Calculated properties

| formula | space group | method | Vzz(Te) [×10²¹ V/m²] | Te quadrupolar asymmetry parameter ηQ | Vzz(S) [×10²¹ V/m²] | S quadrupolar asymmetry parameter ηQ | S quadrupolar coupling magnitude [MHz] | S NQR frequency ν_NQR (highest line) [MHz] |
|---|---|---|---|---|---|---|---|---|
| Fr₂TeS₂ | Cmc2₁ | r2SCAN+rVV10 | -95.0 | 0.31 | 21.7 | 0.06 | 36.5 | 18.3 |